Simulation summary

Pb$_{2}$FeTaO$_{6}$ (lead iron tantalate) [Fm-3m], uniaxially strained by +3% along [111], zero transverse strain; DFT-r2SCAN (remark: not the ground state); average distance from each atom to its closest neighbor: 2.168 Å; d$_{min}$(Ta–first shell): 1.997 Å; longest center-to-vertex distance in the Ta coordination polyhedron: 1.997 Å
W$_{2}$Al$_{5}$N$_{7}$ [P-6m2], constrained to the W$_{2}$Mo$_{5}$N$_{7}$ lattice; DFT-r2SCAN; average distance from each atom to its closest neighbor: 2.129 Å; mean bond length between the Al site and its 6 nearest neighbours: 2.220 Å
CdZnO2 [P-4m2], on the lattice of MgZnO2; DFT (LDA); average distance from each atom to its closest neighbor: 1.926 Å; mean bond length between the Cd site and its 4 nearest neighbours: 2.052 Å
CsPbClBr$_{2}$ [P4/mmm], uniaxially strained by -4.5% along [100], zero transverse strain; DFT-PBE; average distance from each atom to its closest neighbor: 3.113 Å; d$_{min}$(Br–first shell): 2.806 Å; longest center-to-vertex distance in the Br coordination polyhedron: 3.027 Å
Mn$_{2}$CoGaN [P4/mmm], shear strain of +2.25% between the [100] and [001] directions; DFT-PBE; average distance from each atom to its closest neighbor: 2.035 Å; d$_{min}$(Ga–first shell): 2.644 Å; longest center-to-vertex distance in the Ga coordination polyhedron: 2.704 Å
NiAgIn [P3m1], uniaxially strained by +2% along [1-100], zero transverse strain; DFT-PBEsol; average distance from each atom to its closest neighbor: 2.679 Å; d$_{min}$(Ni–first shell): 2.663 Å; longest center-to-vertex distance in the Ni coordination polyhedron: 3.284 Å
MnCoPb [F-43m], constrained to the MnCoSb lattice; DFT-PBEsol; average distance from each atom to its closest neighbor: 2.538 Å; mean bond length between the Pb site and its 8 nearest neighbours: 2.538 Å
Sb (antimony), ultrathin sheet; DFT-r2SCAN; average distance from each atom to its closest neighbor: 2.870 Å; vertical height h between the lowest and highest atoms: 1.625 Å; lattice parameter a: 4.097 Å; mean bond length between the Sb site and its 3 nearest neighbours: 2.870 Å
HgGa$_{2}$S$_{4}$ (mercury thiogallate) [Ama2], (001)-plane biaxial strain: +2.4%, cell clamped out of plane; DFT-r2SCAN; average distance from each atom to its closest neighbor: 2.321 Å; d$_{min}$(S–first shell): 2.228 Å; longest center-to-vertex distance in the S coordination polyhedron: 2.588 Å
ScTaO$_{4}$ (scandium tantalate) [P2/c], constrained to the LuTaO$_{4}$ lattice; DFT-PBE; average distance from each atom to its closest neighbor: 1.994 Å; mean bond length between the Sc site and its 6 nearest neighbours: 2.183 Å
ordered W$_{0.5}$Mo$_{0.5}$Al$_{5}$ [P312], shear strain of +1.12% between the [11-20] and [1-100] directions; DFT-PBEsol; average distance from each atom to its closest neighbor: 2.737 Å; d$_{min}$(Al–first shell): 2.730 Å; longest center-to-vertex distance in the Al coordination polyhedron: 2.880 Å
ScTi2BiO6 [R3], on the lattice of ScAl2BiO6; DFT-PBEsol; average distance from each atom to its closest neighbor: 1.965 Å; mean bond length between the Ti site and its 6 nearest neighbours: 1.952 Å
rutile HfO2 [P42/mnm], -3% uniaxial strain along [100], other dimensions held; DFT-PBEsol; average distance from each atom to its closest neighbor: 2.047 Å; d$_{min}$(O–first shell): 2.047 Å; longest center-to-vertex distance in the O coordination polyhedron: 2.065 Å
HfZrN2 [C2], on the lattice of HfNbN2; DFT-r2SCAN; average distance from each atom to its closest neighbor: 2.210 Å; mean bond length between the Zr site and its 6 nearest neighbours: 2.258 Å
MoReS$_{4}$, ultrathin sheet, in-plane ε$_{xx}$ = ε$_{yy}$ = -0.8%; DFT-PBE; average distance from each atom to its closest neighbor: 2.394 Å; vertical height h between the lowest and highest atoms: 3.300 Å; d$_{min}$(Mo–first shell): 2.407 Å; longest center-to-vertex distance in the Mo coordination polyhedron: 2.461 Å
MnFeCo$_{6}$ [P4/mmm], uniaxially strained by -2.4% along [110], zero transverse strain; DFT (LDA); average distance from each atom to its closest neighbor: 2.340 Å; d$_{min}$(Fe–first shell): 2.340 Å; longest center-to-vertex distance in the Fe coordination polyhedron: 2.398 Å
Mo3ReS8 [Imm2], +2% biaxial strain in the (001) plane, other dimensions held; PBE+D3(BJ); average distance from each atom to its closest neighbor: 2.395 Å; d$_{min}$(Re–first shell): 2.369 Å; longest center-to-vertex distance in the Re coordination polyhedron: 2.409 Å
Al$_{3}$SbAs$_{2}$ [P3m1], constrained to the Ga$_{3}$SbAs$_{2}$ lattice; DFT-PBEsol; average distance from each atom to its closest neighbor: 2.481 Å; mean bond length between the Al site and its 4 nearest neighbours: 2.522 Å
LaYO$_{3}$ (lanthanum yttrium oxide) [P3m1], (11-20)-plane biaxial strain: -3.6%, cell clamped out of plane; DFT-PBE; average distance from each atom to its closest neighbor: 2.288 Å; d$_{min}$(Y–first shell): 2.199 Å; longest center-to-vertex distance in the Y coordination polyhedron: 2.211 Å
TaSnSe4, sheet, -1% biaxial strain in its plane; DFT-PBE; average distance from each atom to its closest neighbor: 2.629 Å; vertical height h between the lowest and highest atoms: 3.162 Å; d$_{min}$(Se–first shell): 2.593 Å; longest center-to-vertex distance in the Se coordination polyhedron: 2.800 Å
ordered HgSe$_{0.25}$Te$_{0.75}$ [R3m], uniaxially strained by +1% along [0001], zero transverse strain; DFT-PBE; average distance from each atom to its closest neighbor: 2.828 Å; d$_{min}$(Te–first shell): 2.876 Å; longest center-to-vertex distance in the Te coordination polyhedron: 2.908 Å
YAl$_{3}$N$_{4}$ [Pm], constrained to the InAl$_{3}$N$_{4}$ lattice; DFT-PBE; average distance from each atom to its closest neighbor: 1.909 Å; mean bond length between the Y site and its 4 nearest neighbours: 2.172 Å
ordered Cd$_{0.75}$Zn$_{0.25}$S [P-43m], (001)-plane biaxial strain: +1%, cell clamped out of plane; DFT-PBEsol; average distance from each atom to its closest neighbor: 2.423 Å; d$_{min}$(Zn–first shell): 2.357 Å; longest center-to-vertex distance in the Zn coordination polyhedron: 2.357 Å
MgLa$_{4}$P$_{4}$O [P-43m], constrained to the MgY$_{4}$P$_{4}$O lattice; DFT-PBEsol; average distance from each atom to its closest neighbor: 2.333 Å; mean first-shell distance ⟨R⟩ for the La site: 2.291 Å